DFT results

At the r2SCAN ΔSCF on r2SCAN+rVV10 geometries level, a surface Y atom (bonded to 5 O; 1.6 Å below the adsorbate-free surface's top heavy atom; one of 2 alike) beside the adsorbed product of the step O-H* + AlMe3 → O-AlMe2* + CH4 on hydroxylated (111)-oriented slab of bixbyite Y₂O₃ with 3.1 bridged OH groups per nm² (θ = 0.52 nm⁻²) (remark: its lab check passed, but had no case like this; its calibration, in a metal, may not carry over; the product may have lower forms; less sure for a transition metal in a compound) shows a core-level Y 3d5/2 binding energy (from the vacuum level of the adsorbate-free surface, calibrated to one measured line) of 160.15 eV.